MnP-type NiSi(010) / NaCl-type TiN(111) (7 atomic planes, Ti-terminated) / MnP-type NiSi(010) junction, bottom-to-top order, 4:15:4 commensurate interface supercell (surface cells per layer), max. strain 3.7%, layer-to-layer twist of close-packed rows 5°, then 5° | PBEsol + Landauer transport (remark: the same calculation in r2SCAN missed its lab check on sharp joins of pure metals; an idealized interface) | specific resistance 3.87 fΩ m² | mean electron reflection probability 69.1 % | Landauer conductance per area 0.1784 ×10¹⁵ S/m²
gaseous FeH(CO)⁻, triplet, anion of: carbonylhydridoiron | ωB97X-D3(BJ) | zero-point energy 0.349 eV | lowest harmonic wavenumber 262 cm-1 | highest harmonic wavenumber 1876 cm-1
InGaZnO4 with an amorphous structure, Zn atom (bonded to 4 O at 1.90 to 2.19 Å), defect-free quenched configuration #2 | HSE06 on r2SCAN geometries (remark: such values missed their lab check; a learned potential made the glass) | quadrupole coupling C_Q of ⁶⁷Zn -33.2 MHz
cubic aluminium (Fm-3m), [011]-oriented step edge on the (100) face, no reconstruction, monolayer-high, from the (7 -1 1) vicinal surface with 9.9 Å wide terraces | RPBE on rescaled PBEsol geometries (remark: the same calculation in r2SCAN+rVV10 missed its lab check; not converged with the slab's thickness or the k-mesh) | step formation energy per period 86 meV | step formation energy per length 29.9 meV/Å
amorphous Ga-Zn mixed oxide with a molar Ga-to-Zn ratio of 1:2, O atom (bonded to 1 Ga and 3 Zn at 1.84 to 2.12 Å), defect-free quenched configuration #2 | r²SCAN (remark: such values missed their lab check; a learned potential made the glass) | quadrupole coupling C_Q of ¹⁷O -4.27 MHz | field-gradient asymmetry η 0.32
Al(N(CH3)2)3Cl adsorbed on the Al/Sc-terminated Al3Sc(111) surface | rev-vdW-DF2 | net Bader charge on the adsorbate -1.16 e | work function change on adsorption (one adsorbate per 2.03 nm²) -0.50 eV | highest harmonic wavenumber of the adsorbate 3058 cm-1
non-crystalline SiO2 with 4.1 surface OH groups per square nanometer, reaction Ru(tmm)(CO)3 → Ru(tmm)(CO)2* + CO (Ru(tmm)(CO)3 = tricarbonyl(trimethylenemethane)ruthenium) at a full inhibitor layer of pivalic acid (bound by tBuCOOH + OH* → C5H9O2* + H2O; 2.8 per nm²), less one molecule per cell,, 1.45 nm² slab cell, gas phase at 10 Pa | transition-state theory on HSE06-D3(BJ)//r2SCAN+rVV10 (remark: not checked against measurements; one patch of a glass that a learned potential made; the slab has a lower form; with estimated vibrations) | log10 of the rate constant of the reaction from the adsorbed state in s⁻¹ (250 °C) -6.3
HfO2, polar orthorhombic phase (Pca21), (101) film, ε_biax = 0%, homogeneous ferroelectric switching, layer-swapping path (polar to spacer, spacer to polar) | PBEsol (remark: the same calculation in r2SCAN+rVV10 missed its lab check; real films switch at far lower fields) | intrinsic coercive field from the path's steepest slope (forward) 15.7 MV/cm | intrinsic coercive field from the path's steepest slope (backward) 15.7 MV/cm
bare Mo(110), full inhibitor layer of pivalic acid (bound by tBuCOOH → C5H9O* + O* + ½ H2), 1.54 nm² cell, 2.6 molecules per nm² | r2SCAN+rVV10 (remark: this method missed its lab check on layers' densities and losses; the first product reacted further) | mean reaction energy per molecule -4.09 eV | reaction energy of putting back the most weakly held molecule -3.77 eV
bare Pt(111), reaction [C6H15O3Si]* + MoO2Cl2 → Cl* + [C6H15O3Si]MoO2Cl* at a full inhibitor layer of trimethoxy(propyl)silane (bound by Si(nPr)(OMe)3 → SiC6H15O3* + ½ H2; 1.8 per nm²), 1.67 nm² cell, gas at 10 Pa | transition-state theory on rev-vdW-DF2//r2SCAN+rVV10 (remark: not checked against measurements; from a constrained structure, not a true saddle; the top may be a constrained point on the way into the layer; with estimated vibrations) | log10 of the rate constant of the reaction from the adsorbed state in s⁻¹ (400 °C) 10.2
NH2/OH/NH-terminated amorphous Si2N2O (1.7, 3.4 and 3.4 groups/nm², respectively), reaction N-H* + HfCp(NMe2)3 → N-Hf(C5H5)(NMe2)2* + HNMe2 (HfCp(NMe2)3 = (cyclopentadienyl)tris(dimethylamido)hafnium), 1.18 nm² slab cell, gas phase at 10 Pa | transition-state theory on r2SCAN+rVV10 (remark: this method missed its lab check on sticking probabilities; a lower path may exist; its edge-sharing tetrahedra may be unusually reactive; one patch of a glass that a learned potential made; the slab has a lower form; with estimated vibrations) | log10 of the net rate per site in s⁻¹, ignoring competing reactions (150 °C) 1.4 | log10 of the net rate per site in s⁻¹, ignoring competing reactions (250 °C) 0.5 | log10 of the net rate per site in s⁻¹, ignoring competing reactions (350 °C) -0.1 | log10 of the net rate per site in s⁻¹, ignoring competing reactions (450 °C) -0.4
wurtzite Al0.86Sc0.14N(0001) sandwiched between short-circuited Ru(0001) electrodes, 8 cation planes thick, ordered alloy with zigzag chains of the rarer cation, hcp Ru strained to fit the film, abrupt single-domain model, at the interface that the polarization points away from | r2SCAN+rVV10 (remark: not checked against measurements) | areal density of contacts from the film's N to the electrode's Ru 18.1 per nm² | shortest length of contacts from the film's N to the electrode's Ru 2.12 Å | mean length of contacts from the film's N to the electrode's Ru 2.30 Å | areal density of contacts from the film's Al to the electrode's Ru 16.4 per nm² | shortest length of contacts from the film's Al to the electrode's Ru 2.71 Å | mean length of contacts from the film's Al to the electrode's Ru 2.90 Å
CuAu-ordered GaAlAs2, Bi_Ga center, chemically ordered alloy | DD-RSH-CAM | zero phonon line (electron capture at charge +1) 1.08 eV | relaxation energy (electron capture at charge +1) 0.16 eV | mean phonon energy (electron capture at charge +1) 30 meV | lower bound on the Huang Rhys factor (electron capture at charge +1) 5.2 | classical barrier to nonradiative capture (electron capture at charge +1) 1.36 eV | emission peak if radiative (electron capture at charge +1) 0.93 eV
orthorhombic Al2NiSc intermetallic (Cmcm) | PBEsol | lattice constant a 3.9758 Å | lattice constant b 9.4406 Å | lattice constant c 6.6353 Å
4H polytype of SiC (P6₃mc) in which arsenic occupies 1.56% of the carbon sites (7.6×10²⁰ dopants per cm³), charge-neutral periodic doping, hexagonal site bonded to 4 silicon atoms, cell fixed to the undoped r2SCAN lattice, dopant site symmetry 3m, no spin-orbit interaction | HSE06 on r2SCAN geometries (remark: this method missed its lab check; another form is close in energy, and other methods may prefer it; the Fermi level is uncertain) | Fermi level above the valence band edge 3.310 eV
gas-phase reaction CH3C(CH3)NC(CH3)O → CH3C(CH3)N + CH3CO | ωB97M-V//PBE0-D3(BJ) (remark: not checked against measurements) | reaction enthalpy at 298 K 321.2 kJ/mol